According to HSE06, an Au_Si center in Si-I (lowest formation energy configuration for each q) (remark: the spin is unsure) has a ΔE^f (q = 0, hydrostatic, ΔV/V_0 = -1.5%) of 22 meV, a ΔE^f (q = 0, hydrostatic, ΔV/V_0 = +1.5%) of -23 meV, a change in defect formation energy at -2% biaxial strain in the (001) plane, most favorable orientation, charge state 0 of -247 meV, a change in defect formation energy at +2% biaxial strain in the (001) plane, most favorable orientation, charge state 0 of -282 meV and a change in defect formation energy at +1% strain under uniaxial stress along [110] for charge state 0, most favorable orientation of -108 meV.
At the GGA-PBEsol level, a Hf_Ag center in fcc Ag (remark: this method missed its lab check) shows a ΔE^f (hydrostatic, ΔV/V_0 = -1.5%) of 47 meV, a ΔE^f (hydrostatic, ΔV/V_0 = +1.5%) of -42 meV, a change in defect formation energy at -2% biaxial strain in the (111) plane of 81 meV, a change in defect formation energy at +2% biaxial strain in the (111) plane of -42 meV, a formation energy relative to the unstrained crystal at -1% strain under [100] uniaxial stress of 5 meV and a formation energy relative to the unstrained crystal at +1% strain under [100] uniaxial stress of -6 meV.
At the HSE06 level, the O_N–B_Al pair in wurtzite AlN (lowest formation energy configuration for each q) (remark: not checked against measurements) shows a change in defect formation energy at -1.5% volumetric strain under hydrostatic deformation, charge state -1, Fermi level at the VBM of -66 meV, a change in defect formation energy at +1.5% volumetric strain under hydrostatic deformation, charge state -1, Fermi level at the VBM of 57 meV, an E_form(ε_biax = -2%) − E_form(ε_biax = 0), (001) plane, q = -1, E_F = E_V of -5 meV, an E_form(ε_biax = +2%) − E_form(ε_biax = 0), (001) plane, q = -1, E_F = E_V of -96 meV, a strain-induced shift in formation energy for the lowest-energy defect orientation, uniaxial stress along [100], -1% strain, q = -1, E_F = E_VBM of -81 meV and a strain-induced shift in formation energy for the lowest-energy defect orientation, uniaxial stress along [100], +1% strain, q = -1, E_F = E_VBM of -60 meV.
According to HSE06, F on O's site next to a vacancy of Ge in α-quartz GeO2 in P3121 (in its lowest form at each charge) (remark: not checked against measurements) has a change in defect formation energy at -1.5% volumetric strain under hydrostatic deformation, charge state -1, Fermi level at the VBM of -49 meV, a change in defect formation energy at +1.5% volumetric strain under hydrostatic deformation, charge state -1, Fermi level at the VBM of 43 meV, an E_form(ε_biax = -2%) − E_form(ε_biax = 0), (001) plane, q = -1, E_F = E_V of -228 meV, an E_form(ε_biax = +2%) − E_form(ε_biax = 0), (001) plane, q = -1, E_F = E_V of 156 meV, a strain-induced shift in formation energy for the lowest-energy defect orientation, uniaxial stress along [100], -1% strain, q = -1, E_F = E_VBM of -113 meV and a strain-induced shift in formation energy for the lowest-energy defect orientation, uniaxial stress along [100], +1% strain, q = -1, E_F = E_VBM of -27 meV.
According to HSE06, an O_N center in sinoite (Si2N2O) (lowest formation energy configuration for each q) (remark: not checked against measurements) has a change in defect formation energy at -1.5% volumetric strain under hydrostatic deformation, charge state +1, Fermi level at the VBM of -67 meV, a change in defect formation energy at +1.5% volumetric strain under hydrostatic deformation, charge state +1, Fermi level at the VBM of 58 meV, an E_form(ε_biax = -2%) − E_form(ε_biax = 0), (001) plane, q = +1, E_F = E_V of -167 meV, an E_form(ε_biax = +2%) − E_form(ε_biax = 0), (001) plane, q = +1, E_F = E_V of 95 meV, a ΔE_f (q = +1, E_F = E_VBM) at -1% strain under uniaxial stress along [100] of -28 meV and a ΔE_f (q = +1, E_F = E_VBM) at +1% strain under uniaxial stress along [100] of 28 meV.
According to HSE06, a vacancy of Zr next to interstitial H in ZrSiO4 in I41/amd (in its lowest form at each charge) (remark: not checked against measurements) has a change in defect formation energy at -1.5% volumetric strain under hydrostatic deformation, charge state -3, Fermi level at the VBM of 188 meV, a change in defect formation energy at +1.5% volumetric strain under hydrostatic deformation, charge state -3, Fermi level at the VBM of -230 meV, an E_form(ε_biax = -2%) − E_form(ε_biax = 0), (001) plane, q = -3, E_F = E_V of 84 meV, an E_form(ε_biax = +2%) − E_form(ε_biax = 0), (001) plane, q = -3, E_F = E_V of -326 meV, a strain-induced shift in formation energy for the lowest-energy defect orientation, uniaxial stress along [100], -1% strain, q = -3, E_F = E_VBM of 27 meV and a strain-induced shift in formation energy for the lowest-energy defect orientation, uniaxial stress along [100], +1% strain, q = -3, E_F = E_VBM of -74 meV.
At the HSE06 level, a Cu_i center in ZB GaAs (lowest formation energy configuration for each q) shows a change in defect formation energy at -1.5% volumetric strain under hydrostatic deformation, charge state +1, Fermi level at the VBM of 68 meV, a change in defect formation energy at +1.5% volumetric strain under hydrostatic deformation, charge state +1, Fermi level at the VBM of -64 meV, an E_form(ε_biax = -2%) − E_form(ε_biax = 0), (001) plane, q = +1, E_F = E_V of 185 meV, an E_form(ε_biax = +2%) − E_form(ε_biax = 0), (001) plane, q = +1, E_F = E_V of 38 meV, a ΔE_f (q = +1, E_F = E_VBM) at -1% strain under uniaxial stress along [110] of 84 meV and a ΔE_f (q = +1, E_F = E_VBM) at +1% strain under uniaxial stress along [110] of 9 meV.
According to HSE06, the W_In–N_O pair in InGaZnO4 in P2/m, #10 (ordered cation arrangement, most stable geometry at each charge q) (remark: the supercell may bias an open shell's anisotropy; not checked against measurements) has a change in defect formation energy at -1.5% volumetric strain under hydrostatic deformation, charge state +1, Fermi level at the VBM of 10 meV, a change in defect formation energy at +1.5% volumetric strain under hydrostatic deformation, charge state +1, Fermi level at the VBM of -14 meV, an E_form(ε_biax = -2%) − E_form(ε_biax = 0), (001) plane, q = +1, E_F = E_V of -276 meV, an E_form(ε_biax = +2%) − E_form(ε_biax = 0), (001) plane, q = +1, E_F = E_V of 290 meV, a ΔE_f (q = +1, E_F = E_VBM) at -1% strain under uniaxial stress along [100] of -51 meV and a ΔE_f (q = +1, E_F = E_VBM) at +1% strain under uniaxial stress along [100] of 48 meV.
According to HSE06, a B_Be center in wurtzite BeO in P63mc, #186 (lowest formation energy configuration for each q) (remark: not checked against measurements) has a change in defect formation energy at -1.5% volumetric strain under hydrostatic deformation, charge state +1, Fermi level at the VBM of -50 meV, a change in defect formation energy at +1.5% volumetric strain under hydrostatic deformation, charge state +1, Fermi level at the VBM of 48 meV, an E_form(ε_biax = -2%) − E_form(ε_biax = 0), (001) plane, q = +1, E_F = E_V of -101 meV, an E_form(ε_biax = +2%) − E_form(ε_biax = 0), (001) plane, q = +1, E_F = E_V of 197 meV, a strain-induced shift in formation energy for the lowest-energy defect orientation, uniaxial stress along [100], -1% strain, q = +1, E_F = E_VBM of -24 meV and a strain-induced shift in formation energy for the lowest-energy defect orientation, uniaxial stress along [100], +1% strain, q = +1, E_F = E_VBM of 40 meV.
According to HSE06, a Zn_Mg center in rock-salt MgO (lowest formation energy configuration for each q) (remark: not checked against measurements) has a ΔE^f (q = 0, hydrostatic, ΔV/V_0 = -1.5%) of 16 meV, a ΔE^f (q = 0, hydrostatic, ΔV/V_0 = +1.5%) of -15 meV, a change in defect formation energy at -2% biaxial strain in the (001) plane, most favorable orientation, charge state 0 of 28 meV, a change in defect formation energy at +2% biaxial strain in the (001) plane, most favorable orientation, charge state 0 of -30 meV, a change in defect formation energy at -1% strain under uniaxial stress along [110] for charge state 0, most favorable orientation of 6 meV and a change in defect formation energy at +1% strain under uniaxial stress along [110] for charge state 0, most favorable orientation of -7 meV.
At the HSE06 level, the O_i–P_Ge pair in zinc-blende SiGe in F-43m, #216 (chemically ordered alloy, most stable configuration at every charge state) (remark: not checked against measurements) shows a change in defect formation energy at -1.5% volumetric strain under hydrostatic deformation, charge state -1, Fermi level at the VBM of -8 meV, a change in defect formation energy at +1.5% volumetric strain under hydrostatic deformation, charge state -1, Fermi level at the VBM of 5 meV, an E_f(ε) − E_f(0) for charge state q = -1 with E_F at the VBM, biaxial strain ε = -2% in the (001) plane, most favorable orientation of -199 meV, a strain-induced shift in formation energy for the lowest-energy defect orientation, uniaxial stress along [110], -1% strain, q = -1, E_F = E_VBM of -110 meV and a strain-induced shift in formation energy for the lowest-energy defect orientation, uniaxial stress along [110], +1% strain, q = -1, E_F = E_VBM of -53 meV.
According to HSE06, a H_i center in sapphire (Al2O3) (lowest formation energy configuration for each q) (remark: not checked against measurements) has a change in defect formation energy at -1.5% volumetric strain under hydrostatic deformation, charge state +1, Fermi level at the VBM of 76 meV, a change in defect formation energy at +1.5% volumetric strain under hydrostatic deformation, charge state +1, Fermi level at the VBM of -75 meV, an E_form(ε_biax = -2%) − E_form(ε_biax = 0), (001) plane, q = +1, E_F = E_V of 174 meV, an E_form(ε_biax = +2%) − E_form(ε_biax = 0), (001) plane, q = +1, E_F = E_V of 31 meV, a strain-induced shift in formation energy for the lowest-energy defect orientation, uniaxial stress along [100], -1% strain, q = +1, E_F = E_VBM of 10 meV and a strain-induced shift in formation energy for the lowest-energy defect orientation, uniaxial stress along [100], +1% strain, q = +1, E_F = E_VBM of -25 meV.
At the HSE06 level, a F_O center in monoclinic HfO2 in P21/c, #14 (lowest formation energy configuration for each q) (remark: not checked against measurements) shows a change in defect formation energy at -1.5% volumetric strain under hydrostatic deformation, charge state +1, Fermi level at the VBM of -3 meV, a change in defect formation energy at +1.5% volumetric strain under hydrostatic deformation, charge state +1, Fermi level at the VBM of -14 meV, an E_form(ε_biax = -2%) − E_form(ε_biax = 0), (001) plane, q = +1, E_F = E_V of -70 meV, an E_form(ε_biax = +2%) − E_form(ε_biax = 0), (001) plane, q = +1, E_F = E_V of 1 meV, a ΔE_f (q = +1, E_F = E_VBM) at -1% strain under uniaxial stress along [100] of -28 meV and a ΔE_f (q = +1, E_F = E_VBM) at +1% strain under uniaxial stress along [100] of 24 meV.
At the HSE06 level, Os on In's site in bixbyite In2O3 in Ia-3 (in its lowest form at each charge) (remark: the supercell may bias an open shell's anisotropy; not checked against measurements) shows a change in defect formation energy at -1.5% volumetric strain under hydrostatic deformation, charge state +2, Fermi level at the VBM of -52 meV, a change in defect formation energy at +1.5% volumetric strain under hydrostatic deformation, charge state +2, Fermi level at the VBM of 48 meV, an E_f(ε) − E_f(0) for charge state q = +2 with E_F at the VBM, biaxial strain ε = -2% in the (001) plane, most favorable orientation of -2 meV, an E_f(ε) − E_f(0) for charge state q = +2 with E_F at the VBM, biaxial strain ε = +2% in the (001) plane, most favorable orientation of 121 meV, a strain-induced shift in formation energy for the lowest-energy defect orientation, uniaxial stress along [110], -1% strain, q = +2, E_F = E_VBM of -18 meV and a strain-induced shift in formation energy for the lowest-energy defect orientation, uniaxial stress along [110], +1% strain, q = +2, E_F = E_VBM of -1 meV.
According to GGA-PBEsol, an Ag_Ni center in CsCl-type NiAl (remark: not checked against measurements) has a ΔE^f (hydrostatic, ΔV/V_0 = -1.5%) of 132 meV, a ΔE^f (hydrostatic, ΔV/V_0 = +1.5%) of -127 meV, a change in defect formation energy at -2% biaxial strain in the (001) plane of 127 meV, a change in defect formation energy at +2% biaxial strain in the (001) plane of -114 meV, a formation energy relative to the unstrained crystal at -1% strain under [100] uniaxial stress of 18 meV and a formation energy relative to the unstrained crystal at +1% strain under [100] uniaxial stress of -18 meV.
At the HSE06 level, a Mn_Ga center in CuAu-I ordered InGaAs2 (chemically ordered alloy, most stable configuration at every charge state) (remark: not checked against measurements) shows a change in defect formation energy at -1.5% volumetric strain under hydrostatic deformation, charge state -1, Fermi level at the VBM of 29 meV, a change in defect formation energy at +1.5% volumetric strain under hydrostatic deformation, charge state -1, Fermi level at the VBM of -29 meV, an E_form(ε_biax = -2%) − E_form(ε_biax = 0), (001) plane, q = -1, E_F = E_V of -6 meV, an E_form(ε_biax = +2%) − E_form(ε_biax = 0), (001) plane, q = -1, E_F = E_V of -52 meV, a strain-induced shift in formation energy, uniaxial stress along tetragonal [100], -1% strain, q = -1, E_F = E_VBM of -38 meV and a strain-induced shift in formation energy, uniaxial stress along tetragonal [100], +1% strain, q = -1, E_F = E_VBM of -38 meV.
At the GGA-PBEsol level, a Mo_Ru center in CsCl-type RuAl (remark: not checked against measurements) shows a ΔE^f (hydrostatic, ΔV/V_0 = -1.5%) of 78 meV, a ΔE^f (hydrostatic, ΔV/V_0 = +1.5%) of -76 meV, a change in defect formation energy at -2% biaxial strain in the (001) plane of 106 meV, a change in defect formation energy at +2% biaxial strain in the (001) plane of -112 meV, a formation energy relative to the unstrained crystal at -1% strain under [100] uniaxial stress of 18 meV and a formation energy relative to the unstrained crystal at +1% strain under [100] uniaxial stress of -18 meV.
At the GGA-PBEsol level, an Au_Co center in fluorite-type CoSi2 (remark: not checked against measurements) shows a ΔE^f (hydrostatic, ΔV/V_0 = -1.5%) of 218 meV, a ΔE^f (hydrostatic, ΔV/V_0 = +1.5%) of -210 meV, a change in defect formation energy at -2% biaxial strain in the (001) plane of 208 meV, a change in defect formation energy at +2% biaxial strain in the (001) plane of -244 meV, a formation energy relative to the unstrained crystal at -1% strain under [100] uniaxial stress of 32 meV and a formation energy relative to the unstrained crystal at +1% strain under [100] uniaxial stress of -36 meV.
At the HSE06 level, a Mo_i center in wurtzite GaN in P63mc, #186 (lowest formation energy configuration for each q) (remark: not checked against measurements) shows a change in defect formation energy at -1.5% volumetric strain under hydrostatic deformation, charge state +1, Fermi level at the VBM of 326 meV, a change in defect formation energy at +1.5% volumetric strain under hydrostatic deformation, charge state +1, Fermi level at the VBM of -316 meV, an E_form(ε_biax = -2%) − E_form(ε_biax = 0), (001) plane, q = +1, E_F = E_V of 820 meV, an E_form(ε_biax = +2%) − E_form(ε_biax = 0), (001) plane, q = +1, E_F = E_V of -734 meV, a strain-induced shift in formation energy for the lowest-energy defect orientation, uniaxial stress along [100], -1% strain, q = +1, E_F = E_VBM of 181 meV and a strain-induced shift in formation energy for the lowest-energy defect orientation, uniaxial stress along [100], +1% strain, q = +1, E_F = E_VBM of -113 meV.
At the HSE06 level, the V_Zr–V_O pair in HfZrO4 in Pc, #7 (chemically ordered alloy, most stable configuration at every charge state) (remark: the supercell may bias an open shell's anisotropy; not checked against measurements) shows a change in defect formation energy at -1.5% volumetric strain under hydrostatic deformation, charge state -3, Fermi level at the VBM of 123 meV, a change in defect formation energy at +1.5% volumetric strain under hydrostatic deformation, charge state -3, Fermi level at the VBM of -134 meV, an E_form(ε_biax = -2%) − E_form(ε_biax = 0), (001) plane, q = -3, E_F = E_V of -42 meV, an E_form(ε_biax = +2%) − E_form(ε_biax = 0), (001) plane, q = -3, E_F = E_V of -145 meV, a ΔE_f (q = -3, E_F = E_VBM) at -1% strain under uniaxial stress along [100] of -59 meV and a ΔE_f (q = -3, E_F = E_VBM) at +1% strain under uniaxial stress along [100] of 43 meV.
According to HSE06, Si on Hf's site in HfSiO4 in I41/amd (in its lowest form at each charge) (remark: it may have changed its form; not checked against measurements) has a ΔE^f (q = 0, hydrostatic, ΔV/V_0 = -1.5%) of -257 meV.
According to RPBE, a Ta_Co center in face-centered cubic Co (remark: this method missed its lab check) has a ΔE^f (hydrostatic, ΔV/V_0 = -1.5%) of 109 meV, a ΔE^f (hydrostatic, ΔV/V_0 = +1.5%) of -103 meV, a change in defect formation energy at -2% biaxial strain in the (111) plane of 223 meV, a change in defect formation energy at +2% biaxial strain in the (111) plane of -187 meV, a formation energy relative to the unstrained crystal at -1% strain under [100] uniaxial stress of 19 meV and a formation energy relative to the unstrained crystal at +1% strain under [100] uniaxial stress of -19 meV.
At the HSE06 level, C on O's site next to F on O's site in β-Ga2O3 in C2/m (in its lowest form at each charge) (remark: not checked against measurements) shows a change in defect formation energy at -1.5% volumetric strain under hydrostatic deformation, charge state -1, Fermi level at the VBM of 210 meV, a change in defect formation energy at +1.5% volumetric strain under hydrostatic deformation, charge state -1, Fermi level at the VBM of -211 meV, an E_form(ε_biax = -2%) − E_form(ε_biax = 0), (001) plane, q = -1, E_F = E_V of 455 meV, an E_form(ε_biax = +2%) − E_form(ε_biax = 0), (001) plane, q = -1, E_F = E_V of -550 meV, a ΔE_f (q = -1, E_F = E_VBM) at -1% strain under uniaxial stress along [100] of 68 meV and a ΔE_f (q = -1, E_F = E_VBM) at +1% strain under uniaxial stress along [100] of -70 meV.
According to HSE06, the H_i–Cl_O pair in monoclinic ZrO2 (lowest formation energy configuration for each q) (remark: not checked against measurements) has a change in defect formation energy at -1.5% volumetric strain under hydrostatic deformation, charge state +2, Fermi level at the VBM of 78 meV, a change in defect formation energy at +1.5% volumetric strain under hydrostatic deformation, charge state +2, Fermi level at the VBM of -144 meV, an E_form(ε_biax = -2%) − E_form(ε_biax = 0), (001) plane, q = +2, E_F = E_V of 441 meV, an E_form(ε_biax = +2%) − E_form(ε_biax = 0), (001) plane, q = +2, E_F = E_V of -463 meV, a ΔE_f (q = +2, E_F = E_VBM) at -1% strain under uniaxial stress along [100] of -42 meV and a ΔE_f (q = +2, E_F = E_VBM) at +1% strain under uniaxial stress along [100] of 25 meV.